α-cristobalite SiO2(101) surface with 4.9 single silanol groups per nm², band of the bend of OH bonded to Si (mixed with the Si-O stretch of OH bonded to Si; motion of the slab's own bonds; one mode per cell) at the reacting site after the step Hf-O-H* + SiMe3(NMe2) → Hf-O-SiMe3* + HNMe2 (earlier: HfCl4 binds at O-H and loses Cl as HCl, then H2O replaces the grafted group's Cl with OH, releasing HCl (three times)), 1.6 nm² cell by DFT-PBEsol (remark: not checked against measurements; another conformer than in r2SCAN+rVV10; a dipole slope is far from the other methods'; the product may have lower forms) => integrated IR absorption intensity per cell, polarised along the surface normal 28 km/mol